1. Si vacancy with added 3 H near the interface of SiO2 on the polar faces of 4H-SiC, 0.7 Å inside 4H-SiC from interface 1, SiO2/4H-SiC on the (0001) Si face: HISS (remark: one site in one model; the same calculation in HSE06 missed its lab check) ε(0/-1) − E_VBM, 4H-SiC 2.07 eV